Within r²SCAN, Al5Pd2Y [Immm, no. 71] is found to have a unscreened plasma energy of free electrons of 5.22 eV, a least unscreened plasma energy over polarisations of 4.89 eV, a lowest plasmon of 15.13 eV, a sunlight absorbed by an opaque piece of 39 %, a daylight through a 10 nm film of 16 % and a width of hyperbolic range of 0.00 eV.
Nb5Pd2 [I4/mmm] was studied in r²SCAN, where its mean Bader basin volume (Nb) equals 16.9 Å³ and its mean Bader basin volume (Pd) equals 17.9 Å³.
Rh3ScY2 [Cmmm, no. 65] was studied in r²SCAN, where its interband ε2 (0.5 eV) equals 80, its interband ε2 (0.75 eV) equals 43, its interband ε2 (1 eV) equals 34, its interband ε2 (1.25 eV) equals 19, its interband ε2 (1.5 eV) equals 14 and its interband ε2 (2 eV) equals 9.4.
Within r²SCAN, Hf2PtTi [P4/mmm, no. 123] is found to have a plasma frequency of 3.31 eV, a rms Fermi velocity of 3.69 ×10⁵ m/s, a resistivity times mean free path of 17.8 ×10⁻¹⁶ Ω m², a lowest plasma frequency of 3.17 eV, a highest plasma frequency of 3.38 eV and a resistivity times mean free path along best axis of 17.3 ×10⁻¹⁶ Ω m².
Bi6Se10Sn [R-3m, no. 166] was studied in r2SCAN+rVV10, where its nearest neighbours (Bi–Se) equals 2.85 Å and its nearest neighbours (Sn–Se) equals 2.97 Å.
AlF7Tl4 [C2/m, no. 12] was studied in r2SCAN+rVV10 shifted to the HSE06 gap, where its onset of direct absorption at 1 per μm equals 4.49 eV, its theoretical onset above band gap equals 0.31 eV, its onset of direct absorption at 10 per μm equals 4.61 eV, its direct absorption at 589 nm equals 0.00 per μm and its efficiency of an ideal solar cell 0.5 μm thick by direct absorption equals 0.0 %.
Cu2LiPSe4 [I-42m, no. 121] was studied in r2SCAN + spin-orbit coupling, where its valence split off energy equals 0.13 eV, its valence spin splitting equals 0.00 meV, its valence spin splitting coefficient α equals 0.08 eV Å, its conduction spin splitting equals 0.00 meV and its conduction spin splitting coefficient α equals 0.05 eV Å.
KHCO3 [P2_1/c, no. 14] was studied in r2SCAN+rVV10, where its hole mass (at 7° from c) equals 2.4 m_e and its hole mass (along b) equals 6.1 m_e.
Within r²SCAN, Hf5N5Sc [C2/m, no. 12] is found to have a resistivity times mean free path along worst axis of 17.4 ×10⁻¹⁶ Ω m².
Within r2SCAN+rVV10 shifted to the HSE06 gap, B2BiF10H [P2_1/m, no. 11] is found to have an onset of direct absorption at 1 per μm of 7.69 eV, a theoretical onset above band gap of 0.00 eV, an onset of direct absorption at 10 per μm of 7.74 eV, a direct absorption at 589 nm of 0.00 per μm and an efficiency of an ideal solar cell 0.5 μm thick by direct absorption of 0.0 %.
LaS2 [Pnma] was studied in HSE06, where its theoretical least direct gap equals 1.89 eV and its theoretical band gap with spin-orbit coupling equals 1.30 eV.
GaNi3Sc3 [Cmcm, no. 63] was studied in r²SCAN, where its states at the Fermi level equals 0.64 per eV per atom.